Calculated properties

atomic N on AlCl-precovered (6.6 nm⁻²) Al/Co-terminated CoAl(110), 0.91 nm² cell by rev-vdW-DF2 -> shortest N-Co distance (adsorbate N, surface Co) 1.76 angstrom, shortest N-Al distance (adsorbate N, surface Al) 2.00 angstrom